DFT results

Crystal; Space group; Case; Method; Calculated band gap [eV]; experiment
w-BN; P63mc; -3% uniaxial strain along [11-20], other dimensions held; non-SCC DFTB (tight binding); 8.58; unstrained BN (phase not stated): band gap = 6.4 eV (300 K, indirect)